DFT results

orthorhombic Pt3Ag7 (Amm2) / r2SCAN meta-GGA / mean Bader basin volume (Pt): 18.4 Å³ / mean Bader basin volume (Ag): 15.7 Å³
orthorhombic Ag5ZnAl (Cmcm) / r2SCAN meta-GGA / width of hyperbolic range: 0.00 eV / mean interband ε2 from 800 to 2500 nm: 42
NaFeTiO4 (Pmc21) / r²SCAN+U / electrons per atom (filled shells, Fe 3d): 5.6 / band centre from the valence band top (filled shells, Fe 3d): -5.89 eV / electrons per atom (filled shells, Ti 3d): 1.9 / band centre from the valence band top (filled shells, Ti 3d): -3.71 eV / electrons per atom (filled shells, O 2p): 5.1 / band centre from the valence band top (filled shells, O 2p): -2.89 eV
tetragonal ZnInGa6 (P4/mmm) / r2SCAN meta-GGA / reflectance (450 nm): 93 % / reflectance (550 nm): 93 % / reflectance (633 nm): 93 % / reflectance (650 nm): 93 %
cubic CaNi4Sb12 (Im-3) / r2SCAN meta-GGA / unscreened plasma energy of free electrons: 3.49 eV / lowest plasmon: 15.73 eV / plasmonic quality −ε1/ε2 at 633 nm: 0.06 / sunlight absorbed by an opaque piece: 37 % / daylight through a 10 nm film: 18 % / mean interband ε2 from 800 to 2500 nm: 44
triclinic C9H11BO4 (P-1) / r²SCAN+rVV10 / nearest neighbours (H–O): 0.98 Å / nearest neighbours (C–H): 1.08 Å / nearest neighbours (B–O): 1.35 Å / nearest neighbours (C–O): 1.35 Å / nearest neighbours (C–C): 1.39 Å
monoclinic Sb3O4F (P2_1/c) / r²SCAN shifted to the HSE06 gap / refractive index at 589 nm (along b): 2.06 / refractive index at 589 nm (nearly perpendicular to the ab plane): 2.11 / refractive index at 589 nm (at 10° from a): 2.12
orthorhombic Sc3RuIr2Ge3 (Amm2) / r2SCAN meta-GGA / interband ε2 (0.5 eV): 11 / interband ε2 (0.75 eV): 11 / interband ε2 (1 eV): 21 / interband ε2 (1.25 eV): 18 / interband ε2 (1.5 eV): 17 / interband ε2 (2 eV): 15
Sc2Rh2Ga (Immm) / r2SCAN meta-GGA / states at the Fermi level per eV per atom of its element (Sc 3d): 0.55 / states at the Fermi level per eV per atom of its element (Rh 4d): 0.31 / states at the Fermi level per eV per atom of its element (Ga 4s): 0.040 / states at the Fermi level per eV per atom of its element (Ga 4p): 0.51
tetragonal BaAg4As3 (P4/mmm) / r2SCAN meta-GGA / states at the Fermi level: 0.27 per eV per atom
orthorhombic Ta3W (Cmmm) / r2SCAN meta-GGA / mean Bader charge (Ta): 0.16 e / mean Bader charge (W): -0.48 e
Y6Ru5Cu (Cmmm) / r2SCAN meta-GGA / field gradient Vzz (Cu): 1.25 ×10²¹ V/m² / field gradient's asymmetry (Cu): 0.05 / quadrupole coupling size (Cu): 6.64 MHz / highest NQR line (Cu): 3.32 MHz
Ce2SnS5 (Pbam) / r2SCAN meta-GGA / nearest neighbours (Sn–S): 2.57 Å / nearest neighbours (Ce–S): 2.81 Å
monoclinic Ca3Rh2H (C2/c) / r2SCAN meta-GGA / volume: 19.9 Å³ per atom
tetragonal LaIr2P2 (P4/nmm) / r2SCAN meta-GGA / electrons per atom (filled shells, P 3p): 3.5 / band centre from the Fermi level (filled shells, P 3p): -5.09 eV
trigonal FePd2O6 (P-31m) / HSE06 hybrid DFT / theoretical band gap: 1.32 eV
hexagonal MnNiGe (P63/mmc) / r2SCAN meta-GGA / mean Bader charge (Mn): 0.75 e / mean Bader charge (Ni): -0.43 e / mean Bader charge (Ge): -0.33 e
tetragonal Eu2Sc2Ge2O (I4/mmm) / r2SCAN meta-GGA / theoretical band gap: 0.00 eV
cubic HfFeNi4 (F-43m) / r2SCAN meta-GGA / mean Bader charge (Hf): 1.67 e / mean Bader charge (Fe): 0.29 e / mean Bader charge (Ni): -0.49 e
trigonal HfVBr6 (P-31m) / HSE06 hybrid DFT / sizes of the largest moments within atomic spheres (V): 2.50 μB
Ca2MnPt3Si4 (P-4m2) / r2SCAN meta-GGA / formation energy: -0.90 eV per atom
trigonal BaMgGa2Sn2 (P-3m1) / r2SCAN meta-GGA / permittivity at 633 nm (ε1): -1.5 / permittivity at 633 nm (ε2): 30
monoclinic Fe3ZnB2 (C2/m) / r2SCAN meta-GGA / volume: 9.6 Å³ per atom
monoclinic Rh4Ge3Si (Pm) / r2SCAN meta-GGA / unscreened plasma energy of free electrons: 3.48 eV / least unscreened plasma energy over polarisations: 1.92 eV / sunlight absorbed by an opaque piece: 52 % / daylight through a 10 nm film: 20 % / mean interband ε2 from 800 to 2500 nm: 10